Calculated properties

- (001) Ni₆Sn₆Ta₅ surface [Cm, no. 8]: r2SCAN adsorption energy of Cl by r2SCAN -2.94 eV, adsorption energy of OH by r2SCAN -2.53 eV, adsorption energy of Cl less that of OH by r2SCAN -0.41 eV